Q: What does r2SCAN shifted to the HSE06 gap give for Rb2Y4Cu4S9 [C2/m]?
A: The refractive index for 589 nm light polarised at an angle of 18° to the a-axis is 2.58, the b-axis refractive index at 589 nm is 2.62 and the refractive index n for 589 nm light polarised at 37° to the c axis is 2.74.

Q: What does r2SCAN+rVV10 shifted to the HSE06 gap give for KReO2F4 [P-421m]?
A: The refractive index perpendicular to the c axis at 589 nm is 1.66 and the refractive index n in the crystallographic c direction at λ = 589 nm is 1.65.

Task: estimate the r2SCAN+rVV10 shifted to the HSE06 gap result for Ge4SiS6 [Cc].
Answer: refractive index for 589 nm light polarised at an angle of 18° to the a-axis 3.09, b-axis refractive index at 589 nm 3.09 and refractive index n for 589 nm light polarised at 38° to the c axis 3.23

Task: estimate the r2SCAN+U+rVV10 shifted to the HSE06 gap result for CdInVCl6 [C2].
Answer: refractive index n for 589 nm light polarised at 38° to the c axis 1.16, b-axis refractive index at 589 nm 1.86 and refractive index for 589 nm light polarised at an angle of 37° to the a-axis 1.92

Task: estimate the r2SCAN shifted to the HSE06 gap result for thortveitite-type Ca2As2O7.
Answer: refractive index n for 589 nm light polarised at 18° to the c axis 1.69, refractive index for 589 nm light polarised at an angle of 30° to the a-axis 1.70 and b-axis refractive index at 589 nm 1.71

Q: What does r2SCAN shifted to the HSE06 gap give for Na2BiScS4 [P2/m]?
A: The index of refraction at 589 nm almost perpendicular to the ab-plane is 2.52, the b-axis refractive index at 589 nm is 2.82 and the refractive index for 589 nm light polarised at an angle of 4° to the a-axis is 2.91.

Task: estimate the r2SCAN+rVV10 shifted to the HSE06 gap result for C6H11N2O4P [C2221].
Answer: refractive index at 589 nm for light polarized along a 1.64, b-axis refractive index at 589 nm 1.55 and refractive index n in the crystallographic c direction at λ = 589 nm 1.66

Task: estimate the r2SCAN shifted to the HSE06 gap result for ZnZrO3 [R-3c].
Answer: refractive index perpendicular to the c axis at 589 nm 2.09 and refractive index n in the crystallographic c direction at λ = 589 nm 2.05